B2 NiZn, on the lattice of NiAl
functional: r2SCAN
density of states within about 0.2 eV of the Fermi energy: 0.431 states/eV per atom
avg. Fermi velocity v$_F$: 5.457 10⁵ m/s
spin polarization near the Fermi level: 5.93 %
largest atomic spin magnetic moment: 0.195 Bohr magnetons

bcc metallic silver
functional: PBE+SOC
density of states within about 0.2 eV of the Fermi energy: 0.281 states/eV per atom
avg. Fermi velocity v$_F$: 13.78 10⁵ m/s

Li3Au (Fm-3m), -1.5% uniaxial strain along [001]
functional: r2SCAN
density of states within about 0.2 eV of the Fermi energy: 0.301 states/eV per atom
avg. Fermi velocity v$_F$: 7.861 10⁵ m/s
unscreened plasma energy averaged over polarisation directions: 6.092 eV
free-carrier plasma energy in the ab plane: 6.118 eV
bare c-axis plasma frequency ω$_p$,c: 6.038 eV
strain-induced change in total energy: 0.133 meV atom⁻¹

WC-type tantalum(IV) carbide (P$\bar{6}$m2)
functional: SCAN
density of states within about 0.2 eV of the Fermi energy: 0.766 states/eV per atom
avg. Fermi velocity v$_F$: 3.937 10⁵ m/s

LuNi$_2$ Laves phase (Fd$\bar{3}$m)
functional: PBE
density of states within about 0.2 eV of the Fermi energy: 0.667 states/eV per atom

Ru2Ir (P-3m1)
functional: r2SCAN+rVV10
density of states within about 0.2 eV of the Fermi energy: 0.873 states/eV per atom
avg. Fermi velocity v$_F$: 6.132 10⁵ m/s

Mo$_2$TaWN$_2$ (P4mm)
functional: PBE
density of states within about 0.2 eV of the Fermi energy: 0.360 states/eV per atom

rock-salt titanium(IV) carbide, at 6 GPa
functional: MS2
density of states within about 0.2 eV of the Fermi energy: 0.129 states/eV per atom

NbRuAgAl (I$\bar{4}$m2)
functional: PBE
density of states within about 0.2 eV of the Fermi energy: 1.026 states/eV per atom
avg. Fermi velocity v$_F$: 3.179 10⁵ m/s

NiAs-type palladium monotelluride, +0.75% biaxial strain in the (0001) plane
functional: PBEsol
density of states within about 0.2 eV of the Fermi energy: 0.496 states/eV per atom
avg. Fermi velocity v$_F$: 6.035 10⁵ m/s
unscreened plasma energy averaged over polarisation directions: 6.047 eV
free-carrier plasma energy in the ab plane: 5.539 eV
bare c-axis plasma frequency ω$_p$,c: 6.953 eV
direction-averaged resistivity scaling figure of merit (ρ$_{0λ}$): 9.324 10⁻¹⁶ Ω m²

L12 ScGa3 (Pm-3m), on the lattice of ScAl3
functional: PBEsol
density of states within about 0.2 eV of the Fermi energy: 0.414 states/eV per atom
avg. Fermi velocity v$_F$: 6.916 10⁵ m/s

A15 Nb3Ga (Pm-3n)
functional: LAK
density of states within about 0.2 eV of the Fermi energy: 1.415 states/eV per atom